Calculated properties

With r²SCAN, we obtain for substitutional Co (Co_Si) in diamond cubic Si (total magnetization (μB): 1 for q = 0, 2 for q = -1) (remark: may be a broken-symmetry spin state; other motions may carry the capture; the carrier changes its orbital on the way; such barriers missed their lab check, and real ones can be far lower) a Marcus capture barrier (hole capture at charge -1) of 0.47 eV. With RPBE, we obtain for lead impurity at the CSL Σ9 (221)[1-10] symmetric tilt boundary in fcc copper (1 solute atom per 0.77 nm²) (remark: only its sign in r2SCAN was checked against measurements) a Rice-Wang change in the work of separation per solute atom (negative if embrittling) (solute at its most stable site on either fracture surface) of -1.70 eV. With HSE, we obtain for Ti on Ga's site in wurtzite GaN (P63mc) (net spin 0 μB at charge +1 and 1 μB at charge 0) (remark: such values missed their lab check) a relaxation energy (charge +1, from the geometry of charge 0) of 0.72 eV, a Huang Rhys factor (charge +1, from the geometry of charge 0) of 10, an effective phonon energy (charge +1, along the +1/0 configuration coordinate) of 65 meV, a relaxation energy (charge 0, from the geometry of charge +1) of 0.70 eV, a Huang Rhys factor (charge 0, from the geometry of charge +1) of 11 and an effective phonon energy (charge 0, along the +1/0 configuration coordinate) of 60 meV. With transition-state theory on rev-vdW-DF2//r²SCAN+rVV10, we obtain for HfCl4 adsorbed on a full inhibitor layer of (dimethylamino)trimethylsilane (bound by SiMe3(NMe2) + H* → SiC3H9* + C2H7N; 2.0 per nm²), less one molecule per cell, on β-Si3N4(0001) with surface group densities of 6.0 nm⁻² (OH) and 6.0 nm⁻² (NH) (10 Pa gas pressure, 1.50 nm² cell) (remark: not checked against measurements; the slab has a lower form; with estimated vibrations) a log10 of the equilibrium fractional coverage by the intact molecule, ignoring reactions (250 °C) of 0.0. Calculations on Al-site Ag (Ag_Al) in w-AlN (charge state -2, free-carrier scattering neglected, defect concentration 1 × 10²⁰ cm⁻³) with HSE06 (partly with r²SCAN force constants) + T-matrix and Boltzmann transport (remark: the same calculation in r2SCAN missed its lab check on dopants that give free carriers; from a small supercell, whose images affect the defect strongly) yield a mean phonon-defect scattering rate from the mass change alone (2 THz) of 1.4 ns⁻¹, a mean phonon-defect scattering rate from the mass change alone (3 THz) of 12 ns⁻¹, a mean phonon-defect scattering rate from the mass change alone (4 THz) of 94 ns⁻¹, a mean phonon-defect scattering rate from the mass change alone (6 THz) of 160 ns⁻¹, a mean phonon-defect scattering rate from the mass change alone (8 THz) of 60 ns⁻¹ and a mean phonon-defect scattering rate from the mass change alone (12 THz) of 67 ns⁻¹. With ωB97M-V/C-PCM//B3LYP-D4, we obtain for the aqueous-phase reaction between HF and Si(NH2)2(OSiH3)(NHSiH3) forming SiH3(NH2) and SiF(NH2)2(OSiH3) (un-ionized molecules at 1 M in pure water, without explicit solvation) (remark: checked against only a few measurements) a Gibbs energy of reaction at 25 °C of -81.0 kJ/mol. Calculations on the Mo vacancy on Mo/Si-terminated A15 Mo3Si(100) (ideal bulk truncation, energetically most favorable termination) with RPBE + transition-state theory with r²SCAN vibrations (remark: the same calculation in r2SCAN missed its lab check on pure metals' adatoms) yield a log10 of the defect's own diffusion coefficient in cm²/s at 300 °C (along the slower of two perpendicular surface axes) of -25.8, a log10 of the surface mass-transport diffusivity δD in cm³/s at 100 °C (along the slower of two perpendicular surface axes, stoichiometric crystal) of -56.0, a log10 of the surface mass-transport diffusivity δD in cm³/s at 300 °C (along the slower of two perpendicular surface axes, stoichiometric crystal) of -39.4 and a log10 of the surface mass-transport diffusivity δD in cm³/s at 400 °C (along the slower of two perpendicular surface axes, stoichiometric crystal) of -34.8. Calculations on the AlH2F adsorbate on Mo(110) with r²SCAN+rVV10//rev-vdW-DF2 (remark: the same calculation in rev-vdW-DF2 missed its lab check on binding energies; some starts fell apart, so it may be short-lived) yield a harmonic free energy of adsorption at 10 Pa (200 °C) of -2.14 eV, a harmonic free energy of adsorption at 10 Pa (300 °C) of -1.90 eV and a harmonic free energy of adsorption at 10 Pa (400 °C) of -1.65 eV. Calculations on gaseous BF3(NCMe)⁺ (doublet, in loosely held pieces, cation of: (acetonitrile)trifluoroboron) with ωB97X-D3(BJ) yield a shortest B-F distance of 1.302 Å and a B-N distance of 3.266 Å. With ωB97M-V//ωB97X-D3(BJ), we obtain for the gas-phase protolysis Ti(N(CH3)2)4 + HCl → Ti(N(CH3)2)3Cl + HN(CH3)2 (remark: this method missed its lab check on transition metals' reaction enthalpies) a reaction enthalpy at 298 K of -107.1 kJ/mol, a Gibbs energy of reaction at 100 °C and 1 bar of -115.4 kJ/mol, a Gibbs energy of reaction at 200 °C and 1 bar of -118.1 kJ/mol, a Gibbs energy of reaction at 300 °C and 1 bar of -120.8 kJ/mol and a Gibbs energy of reaction at 400 °C and 1 bar of -123.5 kJ/mol. Calculations on the complex formed by the Si vacancy and O-site F (V_Si–F_O) in orthorhombic Si2N2O (Cmc2_1) (charge -3, atom: Si with 1 F at 1.58 Å and 3 N at 1.72 to 1.73 Å, 1.6 Å from the defect) with r²SCAN ΔSCF (remark: such values missed their lab check; the frozen core may make Si's shifts 10 to 20% too large) yield a core-level Si 2p binding-energy shift (relative to the perfect crystal) of -1.20 eV, an initial-state part of the Si 2p shift (relative to the perfect crystal) of -1.30 eV and a final-state (screening) part of the Si 2p shift (relative to the perfect crystal) of 0.10 eV. Calculations on gaseous Sn(GeH3)Cl3 (name: trichloro(germyl)tin) with binary-encounter-Bethe (BEB) theory on Hartree-Fock orbitals with an ωB97M-V threshold (remark: not checked against measurements) yield a total electron-impact ionization cross section at 100 eV of 15.7 Å², a total electron-impact ionization cross section at 200 eV of 11.9 Å², a total electron-impact ionization cross section at 500 eV of 6.71 Å² and a total electron-impact ionization cross section at 1000 eV of 3.99 Å².